First-principles data

SCAN run on CdSnSTe (R3m) finished: D(E) averaged from about 0.2 eV below to about 0.2 eV above EF = 0.055 states/eV per atom
PBE run on Cr₂CoGa (Fm3̄m) finished: D(E) averaged from about 0.2 eV below to about 0.2 eV above EF = 1.129 states/eV per atom, avg. Fermi velocity vF = 1.777 10⁵ m/s, degree of spin polarisation around EF = 67.10 %, maximum atom-resolved spin moment = 2.257 μ_B
PBE run on tetragonal LaC2 (I4/mmm) finished: D(E) averaged from about 0.2 eV below to about 0.2 eV above EF = 0.347 states/eV per atom, avg. Fermi velocity vF = 7.050 10⁵ m/s, polycrystalline shear modulus in the Voigt-Reuss-Hill approximation = 34.24 GPa, E_Hill = 91.34 GPa, stiffness matrix element C11 = 129.4 GPa, stiffness matrix element C12 = 77.88 GPa
PBEsol run on Mg3Cd5 (P3m1), -3% uniaxial strain along [1-100] (remark: doubtful: the k-mesh, or the interpolation on it, may be too coarse) finished: D(E) averaged from about 0.2 eV below to about 0.2 eV above EF = 0.331 states/eV per atom
PBE run on NbRu₂Al (P4/mmm), -1.2% uniaxial strain parallel to [100] finished: D(E) averaged from about 0.2 eV below to about 0.2 eV above EF = 0.318 states/eV per atom, energy relative to the unstrained structure = 2.177 meV/atom, uniaxial tensile stress (negative in compression) = -3.617 GPa
PBEsol run on Sr₂SnNbO₆ (P4/mmm) finished: D(E) averaged from about 0.2 eV below to about 0.2 eV above EF = 0.313 states/eV per atom
r2SCAN+rVV10 run on GaBNP (P3m1), using the AlBNP cell parameters finished: D(E) averaged from about 0.2 eV below to about 0.2 eV above EF = 0.193 states/eV per atom
PBEsol run on InBNSb (R3m), +1.5% uniaxial strain along [11-20] finished: D(E) averaged from about 0.2 eV below to about 0.2 eV above EF = 0.125 states/eV per atom, energy relative to the unstrained structure = 1.700 meV/atom, uniaxial tensile stress (negative in compression) = 2.137 GPa
LDA run on FeAg (R3̄m), under biaxial strain of +0.8% in the (101̄0) plane finished: D(E) averaged from about 0.2 eV below to about 0.2 eV above EF = 0.998 states/eV per atom, avg. Fermi velocity vF = 3.646 10⁵ m/s, degree of spin polarisation around EF = -68.35 %, maximum atom-resolved spin moment = 2.751 μ_B
PBE run on Ta₄WC₅ (R3̄m) finished: D(E) averaged from about 0.2 eV below to about 0.2 eV above EF = 0.395 states/eV per atom
LDA run on Co2GeSi (P4/mmm) finished: D(E) averaged from about 0.2 eV below to about 0.2 eV above EF = 0.981 states/eV per atom, avg. Fermi velocity vF = 2.732 10⁵ m/s, degree of spin polarisation around EF = -45.69 %, maximum atom-resolved spin moment = 0.483 μ_B
r2SCAN+D3(BJ) run on α-ThSi2-type lanthanum disilicide finished: D(E) averaged from about 0.2 eV below to about 0.2 eV above EF = 0.427 states/eV per atom